first intermediate (IM1) of the aqueous Hf(OH)$_3$-OHf(OH)$_3$ + HF reaction (Hf–O cleavage, HfO$_2$ cluster model), 1 further explicit water, etchant at 1 mol/L, a path on which the metal first binds the new group; at this point: with the bond whole and a new group other than water on the metal / ωB97M-V/SMD//B3LYP-D4 / Hf-O Wiberg bond order (bond to the leaving group) 0.74 / intrinsic atomic orbital charge on the central Hf 1.73 e / intrinsic atomic orbital charge on the leaving O -0.88 e / Hf-F Wiberg bond order (new bond) 0.60